Computed values

When LuBN2 [R-3m] is calculated with r2SCAN+rVV10, the net spin moment is 0.00 μB per atom.

When ordered Hf0.5Zr0.5O [No. 8] is calculated with r²SCAN, the E_form is -2.86 eV atom⁻¹.

When ordered CsI0.5Br0.5 [No. 51] is calculated with HSE06, the computed E_gap is 4.91 eV.

When Lu2ThZrSb2 [No. 17] is calculated with r2SCAN+rVV10, the E_form is -0.78 eV atom⁻¹.

We ran PBE on H2N–Si–O–Si(O)(O)–CH3 dimers at +1.5% strain and found that its ΔE(strain + steric) is 0.39 eV per dimer and its E_ion is 3.85 eV.

When Ag Σ5(210) with two C is calculated with VASP (PBEsol), the γGB is -1.15 J/m2, the work of separation W_sep is 1.69 J/m2 and the excess free volume per unit boundary area is 0.659 Å.

When InAlO3 [No. 161] is calculated with HSE06, the computed minimum vertical gap between the valence and conduction bands is 4.12 eV.

We ran r²SCAN on Pb2Bi2U2O11 [No. 6] and found that its E_form is -2.21 eV atom⁻¹.